Computed values

| formula | system | theory | remark | change in transition-state energy from the clean surface, with both energies relative to the gas [eV] |
|---|---|---|---|---|
| reaction MoHCp(CO)3* → MoHCp(CO)2* + CO* on Mo(110) precovered with 1.7 (Cp) per nm² | 1.75 nm² cell | RPBE//rev-vdW-DF2 | an earlier saddle may be higher; the clean surface's value is doubtful | 0.23 |